Calculated properties

crystal & system & theory & remark & isotropic ⁹¹Zr HFCC [MHz] \\
\hline
monoclinic ZrO$_{2}$ & oxygen vacancy paired with substitutional tantalum on the zirconium site (VO–TaZr), charge 0, spin 1/2, on the O site with 4 Zr at a mean 2.21 Å, about C1 symmetry, nucleus: Zr with 7 O at 2.04 to 2.27 Å, 3.58 Å from the atom with the most spin & HSE06 & hardly checked against measurements for such a metal; the isotropic part is numerically unsure by about 3 MHz; the isotropic part lacks core polarization & -5.62 \\